| Crystal | Space group | Case | Method | Ionization energy [eV] |
|---|---|---|---|---|
| (100)-oriented orthorhombic ordered CdSe0.6Te0.4 surface | Imm2 | 9.0 Å slab | PBE | 5.54 |
| (110)-oriented thortveitite-type Cd2As2O7 surface | C2/m | 16.7 Å slab | HSE06@PBE | 8.55 |
| (010)-oriented monoclinic ordered Hf0.5Ti0.5O2 surface | P21/m | 7.3 Å slab | PBEsol | 7.41 |
| (010)-oriented monoclinic SnSiGe surface | Cm | 4.2-Å-thick slab passivated with hydrogen | PBE | 4.99 |